Simulation summary

| compound | case | theory | remark | χ (bulk CBM, P⁺ surface) [eV] | depth of the bulk conduction band minimum below the vacuum level of the negative polar face [eV] |
|---|---|---|---|---|---|
| polar o-phase (Pca21) ZrO2 (111) film with 8 layers of metal ions and vacuum on both sides | P ∥ c, 4 H2O(ads) per face, 46 Å² cell | r2SCAN+rVV10 | not checked against measurements; some molecules are loosely bound and turn easily; sensitive to the arrangement of H; the k-mesh can miss a band edge | 0.24 | 4.46 |